{"formula": "P42/nmc ZrO2(100) on P21/m ZrSe3(001), fit 2", "xc": "r²SCAN+rVV10", "ideal work of separation (W_sep) [J m-2]": 0.561, "closest atomic contact across the interface [Å]": 3.00, "interface dipole Δ [eV]": 0.738}
{"formula": "cubic Cu(100)/orthorhombic Ir2Si(010)", "xc": "r²SCAN+rVV10", "ideal work of separation (W_sep) [J m-2]": 4.25, "closest atomic contact across the interface [Å]": 2.46, "contact potential [eV]": -0.637}
{"formula": "cubic ScSe(100)/cubic Nb3Au(100), fit 2", "xc": "r²SCAN+rVV10", "ideal work of separation (W_sep) [J m-2]": 2.04, "closest atomic contact across the interface [Å]": 2.62, "contact potential [eV]": -1.51}
{"formula": "Pm-3m LuPd(100) on Fm-3m LiCl(100)", "xc": "r²SCAN+rVV10", "remark": "this method failed a lab check: work of separation", "ideal work of separation (W_sep) [J m-2]": 0.457}
{"formula": "cubic BaF2(111)/trigonal ZrSe2(0001)", "xc": "r²SCAN+rVV10", "ideal work of separation (W_sep) [J m-2]": 0.239, "closest atomic contact across the interface [Å]": 3.01, "interface dipole Δ [eV]": -0.102}
{"formula": "cubic GaSb(110)/rhombohedral CaCN2(01-12)", "xc": "r²SCAN+rVV10", "ideal work of separation (W_sep) [J m-2]": 0.360, "closest atomic contact across the interface [Å]": 2.07, "interface dipole Δ [eV]": 0.656}
{"formula": "cubic RbCl(110)/rhombohedral BaTiO3(11-20)", "xc": "r²SCAN+rVV10", "ideal work of separation (W_sep) [J m-2]": 0.555, "closest atomic contact across the interface [Å]": 2.73, "interface dipole Δ [eV]": -1.04}
{"formula": "cubic Cu(100)/tetragonal BaTiO3(100)", "xc": "r²SCAN+rVV10", "remark": "this method failed a lab check: work of separation", "ideal work of separation (W_sep) [J m-2]": 1.40}